Ag2Si2O5 (P2, monoclinic) by DFT-PBE -> average nearest-neighbor distance at the 4-coordinate Ag site 2.468 Å
Ag2GeS3 (Cc, monoclinic) by DFT-PBE -> average nearest-neighbor distance at the 4-coordinate Ag site 2.566 Å
Ag2SnHfO4 (Cm) by rev-vdW-DF2 -> average nearest-neighbor distance at the 4-coordinate Ag site 2.574 Å
AgInSi (I4mm) by DFT-PBEsol (remark: doubtful) -> average nearest-neighbor distance at the 4-coordinate Ag site 2.745 Å
AgPO2H2 (C2/m) by PBE+D3(BJ) -> average nearest-neighbor distance at the 4-coordinate Ag site 2.356 Å